DFT results

[RPBE] single adsorbed Hf atom on θ-TaN(0001) bearing a full NH layer at the next N positions (remark: the same calculation in r2SCAN+rVV10 missed its lab check on barriers; it has partly or wholly broken a bond of the surface; an idealized termination): lowest hopping diffusion barrier = 1.639 eV
[r2SCAN] cobalt monosilicide (CoSi) (space group P213), N bound to the Co vacancy, N coordination: 3 Si + 1 Co (remark: not checked against measurements): binding energy of interstitial nitrogen to the vacancy excluding ZPE (positive for attraction) = 0.74 eV, ZPE-corrected binding energy of interstitial nitrogen to the vacancy (positive for attraction) = 0.76 eV
[PBEsol] S diffusion along the coincidence interface of Cu(111) with Al-terminated wurtzite AlN(0001), 13:9 surface unit cells, twist angle 13.9°, in-plane strain in AlN of -2.2% and -2.2% (remark: the same calculation in r2SCAN missed its lab check; an idealized interface): segregation energy from the Cu lattice interior, most stable bulk site as reference (negative = stable segregation) = -1.11 eV
[harmonic transition-state theory on r2SCAN+rVV10//rev-vdW-DF2] the reaction TaCp2* → Ta(cyclo[CCHCHCHCH])(Cp)* + H* on Si-terminated TaSi2(10-12) (remark: the same calculation in rev-vdW-DF2 missed its lab check on barriers; an adsorbate's ring lies on the surface, and has nearly left its metal; the surface itself rearranges): log10 of the backward rate constant in site⁻¹ s⁻¹ at 300 °C and unit coverages = -0.9
[LAK on r2SCAN geometries] amorphous Ga-Zn oxide (Ga:Zn = 1:1), Zn atom (neighbours O at 1.92, 2.09 and 2.27 Å; nearest metal Zn at 2.65 Å; 3.43 Å from the defect) with the most spin in its sphere at an O vacancy holding one H (charge 0; as H on metal; the missing O was bonded to 2 Ga and 1 Zn; nearest metals Ga at 1.9 Å, Ga at 2.0 Å, Zn at 3.4 Å, Ga at 3.7 Å and Ga at 3.7 Å) (remark: a learned potential made the glass; this form is never the stable one in HSE06): s contribution to the local spin moment in the PAW sphere = 0.165 electrons, p component of the local spin magnetization in the PAW sphere = 0.080 electrons, d spin density integrated over the atom's PAW sphere = -0.015 electrons
[RPBE//rev-vdW-DF2] CH3CCHC* dissociating to CH2CCHC* + H* on Al/Cu-terminated θ-CuAl2(101) (remark: not checked against measurements): reaction energy with each species adsorbed separately = 0.85 eV
[HSE06] diamond cubic silicon (space group Fd-3m), complex formed by Te on a lattice site and Pt on a lattice site, most stable configuration of each charge state: minimum principal component of the elastic dipole tensor, charge state +1, Fermi level at the valence band maximum (positive for expansion) = -1.2 eV, elastic dipole P_mid (intermediate eigenvalue, positive for outward expansion of the crystal), charge +1, EF = VBM = 6.7 eV, P_max(q = +1, EF = E_VBM), largest eigenvalue of the elastic dipole tensor (positive = expansion) = 15.0 eV
[r2SCAN] amorphous Ga2O3, Ga atom (bonded to 5 O; 2.79 Å from the defect) at interstitial H (charge +1; as a hydroxyl; nearest metals Ga at 2.4 Å, Ga at 2.5 Å, Ga at 2.8 Å, Ga at 3.0 Å and Ga at 3.1 Å) (remark: not checked against measurements; a learned potential made the glass; includes a lasting rearrangement of the glass; without the cell's charged background, about 0.2 eV higher per unit of positive charge; with the core hole its sign may differ): Ga 1s XPS binding energy shift (initial-state approximation) referenced to the mean of all Ga sites in the defect-free film = 0.09 eV, initial-state gallium 1s core-electron binding energy minus that of the same atom without the defect = 0.08 eV
[rev-vdW-DF2] bare Pt(111), ordered monolayer of the carboxylic acid C7H5F9O2 (R-COOH → RCOO* + ½ H2, R = 1H,1H,2H,2H-perfluorohexyl), 3 molecules per nm², 1 per cell (remark: this kind of calculation missed its lab check; such changes were mostly too negative): ΔWF upon coating = -0.08 eV
[rev-vdW-DF2] CH2CH2I adsorbed on Mo(110) with an Br precoverage of 5.3 nm⁻², slab cell with a surface area of 1.12 nm² (remark: the layer rearranges into a higher form than its reference, and a lower one may exist; an adsorbed state may be short-lived): minimum adsorbate–surface C–Mo distance = 2.33 Å, minimum adsorbate–surface H–Mo distance = 2.10 Å, minimum adsorbate–surface I–Mo distance = 2.73 Å, largest C-H bond length inside the adsorbate = 1.14 Å, C-C bond length of the adsorbed species = 1.51 Å, length of the C–I bond in the adsorbed state = 2.26 Å
[B3LYP-D4/C-PCM with no outer waters] aqueous [WO(C2H3O2)(OH)2(H2O)2], distorted octahedral, doublet, ligand bound by 1 carboxyl O; ligand, in any protonation state: acetate: d(O–H) of the most positively charged hydrogen = 0.972 Å, zero-point energy = 342.2 kJ mol⁻¹, ligancy of W = 6
[r2SCAN on PBEsol geometries] scandium trialuminide (Al3Sc) (space group Pm-3m), randomly distributed Re_Al substitutional defects, 2.9 defects per 100 lattice sites, i.e. 4% of the Al sublattice: DOS at EF = 0.35 states/(eV atom)
[LC-ωPBE-D3(BJ)/SMD//B3LYP-D4] the aqueous cleavage of the Si-O bond of SiF3-OGa(OH)2(H2O) (a cluster model of a silicate of Ga) by water, 3 further explicit waters, in pure water, associative path (remark: this method missed its lab check; the metal has fewer neighbors than in many solids, so may react far more easily than its film; the metal may hold too few waters; forms with a further bridge, which can be much lower, were left out): largest free energy barrier at 25 °C measured from the reactants or any preceding minimum = 41.5 kJ mol⁻¹, log₁₀(k_TST/s⁻¹) per bond (pure H₂O, 25 °C) = 5.5
[r2SCAN+rVV10] adsorbate-free Co(0001), C atom (bonded to H and 2 C, and to Co of the surface; one of 3 alike) of intact adsorbed benzotriazole, adsorption density 1.19 nm⁻²: bond distance R(C–H) = 1.08 Å, shortest C–C bond length = 1.42 Å, C-C bond length (max) = 1.44 Å, d(C–Co_surf) = 2.12 Å, height above the topmost non-hydrogen atom of the adsorbate-free surface = 2.3 Å
[r2SCAN+rVV10] polar Pca2_1 HfO2(001) slab between the (110) faces of two tungsten electrodes shorted together, 8 cation planes thick, bcc W strained to fit the film, abrupt single-domain model, polarization counted from cubic fluorite, with 1/2 N added for each outermost cation at its top interface, polarized toward the top interface (remark: not checked against measurements): Pz(film center)/Pz(bulk) = 102 %
[r2SCAN-D4/SMD//B3LYP-D4] wet-etch step in which H3PO4 in water breaks the Sn-O bond of the SnO2 cluster model Sn(OH)3-OSn(OH)3, no extra explicit H2O, [etchant] = 1 M, pathway where the new group coordinates to the metal first (remark: this method missed its lab check; includes the metal's uptake of water; the metal may hold too few waters; forms with a further bridge, which can be much lower, were left out): ΔG(separated reactants → reactant complex) at 25 °C = -18.6 kJ mol⁻¹, Gibbs free energy of the first transition state (Sn-O bond formation and H transfer) relative to the separated reactants at 25 °C = -20.4 kJ mol⁻¹, Gibbs energy change at 25 °C from the separated reactants to the first intermediate (bond uncleaved, metal bearing a new group other than water) = -57.3 kJ mol⁻¹, free energy of the Sn–O bond-forming/H-transfer transition state TS2 at 25 °C relative to the reactants at infinite separation = -13.4 kJ mol⁻¹, ΔG of the second intermediate vs. separated reactants (bond intact, new ligand other than H2O on the metal, 25 °C) = -51.2 kJ mol⁻¹, Gibbs free energy change from the isolated reactants to transition state 3 (tin–oxygen bond scission) at 25 °C = -36.7 kJ mol⁻¹